Simulation summary

CaCuZn11 (C2/m)
functional: DFT (r2SCAN)
electrons per atom (filled shells, Cu 3d): 9.8
band centre from the Fermi level (filled shells, Cu 3d): -3.48 eV
electrons per atom (filled shells, Zn 3d): 10
band centre from the Fermi level (filled shells, Zn 3d): -7.69 eV

monoclinic Ca11Sb12Zn6 (#12)
functional: r2SCAN+rVV10
electrons per atom (filled shells, Zn 3d): 10
band centre from the valence band top (filled shells, Zn 3d): -7.72 eV
electrons per atom (filled shells, Sb 5s): 1.8
band centre from the valence band top (filled shells, Sb 5s): -9.38 eV
electrons per atom (filled shells, Sb 5p): 4.7
band centre from the valence band top (filled shells, Sb 5p): -2.41 eV